Compound & Symmetry & System & Method & Remark & Work function Φ [eV] \\
\hline
CdCu$_{2}$Zr (110) surface & Fm$\bar{3}$m, #225 & slab thickness = 6.8 Å & PW91 & - & 4.09 \\
MgCuAl2 & Cmcm & (001) surface, 7.0 Å film & r2SCAN meta-GGA & - & 4.02 \\
ZrPI & P3m1 & sheet, 4 layers & AM05 & doubtful & 6.23 \\
Ga$_{4}$Te$_{2}$SeS & - & Ge$_{Ga}$ (next to 1 Ga, 1 S and 2 Te) in a sheet, 12.5% Ge doping & DFT (PBEsol) & - & 4.01 \\